First-principles data

crystal; system; functional; remark; result
amorphous In-Ga-Zn oxide (In:Ga:Zn = 2:3:1); "O atom (bonded to 2 In, 1 Ga and 1 Zn; 3.29 Å from the defect) at an O vacancy holding one H (charge -1; as H on metal; the missing O was bonded to 3 In and 1 Ga; nearest metals Ga at 2.0 Å, In at 2.3 Å, In at 2.3 Å, In at 2.4 Å and Ga at 2.8 Å)"; r2SCAN; "such values missed their lab check; a learned potential made the glass; it may ionize in a larger cell; metals trap two of the electrons, and in HSE06 such forms are almost never as stable as charge +1; includes a lasting rearrangement of the glass"; "oxygen-17 quadrupolar coupling C_Q -4.19 MHz; asymmetry ηQ of the quadrupole coupling tensor 0.53"
a-In-Ga-O (cation ratio In:Ga = 1:2); "O atom (bonded to 1 In and 2 Ga; 3.49 Å from the defect) at an O vacancy holding one H (charge -1; as H on metal; the missing O was bonded to 1 In and 2 Ga; nearest metals Ga at 1.6 Å, In at 1.7 Å, Ga at 2.1 Å, Ga at 3.2 Å and Ga at 3.8 Å)"; r2SCAN; "such values missed their lab check; a learned potential made the glass; metals trap two of the electrons, and in HSE06 such forms are almost never as stable as charge +1"; "oxygen-17 quadrupolar coupling C_Q 5.22 MHz; asymmetry ηQ of the quadrupole coupling tensor 0.15"
amorphous In-Ga-Zn-O (In:Ga:Zn = 1:3:6); "O atom (bonded to 1 Ga and 3 Zn; 3.25 Å from the defect) at interstitial H (charge -1; as a hydroxyl; nearest metals Ga at 2.5 Å, Zn at 2.7 Å, Ga at 2.8 Å, Zn at 2.9 Å and In at 2.9 Å)"; LAK on r²SCAN geometries; "such values missed their lab check; a learned potential made the glass; metals trap two of the electrons, and in HSE06 such forms are almost never as stable as charge +1; includes a lasting rearrangement of the glass"; oxygen-17 quadrupolar coupling C_Q -2.78 MHz
a-In-Zn-O (cation ratio In:Zn = 1:2); "O atom (bonded to 4 Zn; 3.81 Å from the defect) at an O vacancy with one H 2.9 Å away (charge -1; as H on metal; the missing O was bonded to 4 Zn; the metals nearest to the vacant site are Zn at 1.5 Å, Zn at 1.6 Å, Zn at 1.8 Å, Zn at 2.3 Å and Zn at 3.2 Å)"; HSE06 on r²SCAN geometries; "such values missed their lab check; a learned potential made the glass; it may ionize in a larger cell; metals trap two of the electrons, and in HSE06 such forms are almost never as stable as charge +1"; oxygen-17 quadrupolar coupling C_Q 2.39 MHz
a-Ga-Zn-O (cation ratio Ga:Zn = 1:1); "O atom (bonded to 2 Ga and 1 Zn; to 2 Ga and 2 Zn without the defect; 2.52 Å from the defect) at interstitial H (charge -1; as H on metal; nearest metals Zn at 1.6 Å, Zn at 2.2 Å, Zn at 2.4 Å, Zn at 2.8 Å and Ga at 2.8 Å)"; r2SCAN; "such values missed their lab check; a learned potential made the glass; usually not the lowest form at this charge; includes a lasting rearrangement of the glass"; "oxygen-17 quadrupolar coupling C_Q 5.49 MHz; asymmetry ηQ of the quadrupole coupling tensor 0.55"
a-In-Zn-O (cation ratio In:Zn = 1:3); "O atom (bonded to 1 In and 3 Zn; to 1 In and 4 Zn without the defect; 3.28 Å from the defect) at an O vacancy holding one H (charge -1; as H on metal; the missing O was bonded to 1 In and 3 Zn; nearest metals Zn at 1.9 Å, Zn at 2.0 Å, Zn at 2.1 Å, In at 2.2 Å and Zn at 3.1 Å)"; r2SCAN; "such values missed their lab check; a learned potential made the glass; it may ionize in a larger cell; metals trap two of the electrons, and in HSE06 such forms are almost never as stable as charge +1"; "oxygen-17 quadrupolar coupling C_Q 2.07 MHz; asymmetry ηQ of the quadrupole coupling tensor 0.82"
a-In-Ga-O (cation ratio In:Ga = 2:1); O atom (bonded to 2 In and 1 Ga at 1.90 to 2.22 Å), pristine, quenched model 8; r²SCAN with semicore states; "such values missed their lab check; a learned potential made the glass"; oxygen-17 quadrupolar coupling C_Q 2.77 MHz
a-In-Ga-O (cation ratio In:Ga = 3:1); "O atom (bonded to 2 In and 1 Ga; 3.70 Å from the defect) at interstitial H (charge -1; as a hydroxyl; nearest metals Ga at 2.3 Å, In at 2.7 Å, In at 2.8 Å, In at 2.9 Å and In at 3.1 Å)"; LAK on r²SCAN geometries; "such values missed their lab check; a learned potential made the glass; metals trap two of the electrons, and in HSE06 such forms are almost never as stable as charge +1; includes a lasting rearrangement of the glass"; oxygen-17 quadrupolar coupling C_Q 5.15 MHz
amorphous Ga-Zn oxide (Ga:Zn = 2:1); "O atom (bonded to 2 Ga and 1 Zn; 2.92 Å from the defect) at an O vacancy with one H 3.5 Å away (charge -1; as H on metal; the missing O was bonded to 2 Ga and 1 Zn; the metals nearest to the vacant site are Ga at 1.3 Å, Ga at 1.8 Å, Zn at 2.1 Å, Ga at 3.2 Å and Ga at 3.5 Å)"; LAK on r²SCAN geometries; "such values missed their lab check; a learned potential made the glass; metals trap two of the electrons"; oxygen-17 quadrupolar coupling C_Q 4.71 MHz
am-InGaZnO4; "O atom (bonded to 1 In and 2 Ga; 2.45 Å from the defect) at an O vacancy with one H 3.4 Å away (charge -1; as H on metal; the missing O was bonded to 3 In and 1 Ga; the metals nearest to the vacant site are Ga at 1.5 Å, Zn at 1.9 Å, Ga at 2.2 Å, Zn at 3.2 Å and Ga at 3.3 Å)"; HSE06 on r²SCAN geometries; "such values missed their lab check; a learned potential made the glass; metals trap two of the electrons, and in HSE06 such forms are almost never as stable as charge +1"; oxygen-17 quadrupolar coupling C_Q 6.52 MHz
amorphous In-Ga-Zn-O (In:Ga:Zn = 1:2:1); O atom (bonded to 3 In and 1 Ga at 1.88 to 2.39 Å), pristine, quenched model 8; r²SCAN with semicore states; "such values missed their lab check; a learned potential made the glass"; oxygen-17 quadrupolar coupling C_Q -2.31 MHz
amorphous In-Ga-Zn-O (In:Ga:Zn = 1:4:1); "O atom (bonded to 1 In, 1 Ga and 1 Zn; 3.13 Å from the defect) at an O vacancy holding two H (charge +2; as one H on metal and a hydroxyl; the missing O was bonded to 1 In, 1 Ga and 1 Zn; nearest metals Ga at 2.1 Å, Zn at 2.2 Å, In at 2.7 Å, Ga at 2.8 Å and Zn at 3.1 Å)"; LAK on r²SCAN geometries; "such values missed their lab check; a learned potential made the glass"; oxygen-17 quadrupolar coupling C_Q 5.14 MHz